DFT results

We ran DFT-PBE on Bi2PtIn2 in C2/c, No. 15 ((001) plane strained biaxially by +1.2%) (remark: doubtful) and found that its density of states within about 0.2 eV of the Fermi level is 0.499 states/eV per atom.

We ran PET-MAD-S 1.6 (machine-learned potential) on Al2YN3 in P-3m1, No. 164 and found that its volume is 10.3 Å³/atom.